Task: estimate the WC result for FeCo2Ni [P4/mmm].
Answer: density of states within about 0.2 eV of the Fermi level 0.926 states/eV per atom, mean Fermi velocity 3.068 10⁵ m/s, spin polarisation near the Fermi level -63.08 % and largest spin moment on one atom 2.682 μB